First-principles data

r2SCAN meta-GGA predicts that Mg2Hf3Ag2 (space group Cmmm) has a R(450 nm) of 62 %, a R(550 nm) of 70 %, a R(633 nm) of 67 % and a R(650 nm) of 66 %.

r2SCAN meta-GGA predicts that Au2AlBi (space group No. 166) has a density of states at the Fermi level of 0.36 per eV per atom.

r2SCAN+rVV10 predicts that C8H8Br2N4O2Re (space group No. 15) has a N 2p PDOS per atom integrated over occupied states of 3.6, a N 2p-band center vs. VBM (occupied states) of -6.53 eV, a H 1s PDOS per atom integrated over occupied states of 0.6, a H 1s-band center vs. VBM (occupied states) of -7.96 eV, a Br 4p PDOS per atom integrated over occupied states of 5.4 and a Br 4p-band center vs. VBM (occupied states) of -2.61 eV.

In the lab, RbAlSiO4 (P63) shows a refractive index of 1.53 (hexagonal, nepheline type, at 589 nm, in the basal plane) and a refractive index of 1.526 (hexagonal, nepheline type, at 589 nm, along c). r2SCAN shifted to the HSE06 gap gives RbAlSiO4 (space group No. 173) an ordinary refractive index at 589 nm of 1.55 and a real part of the refractive index for E ∥ c at 589 nm of 1.54.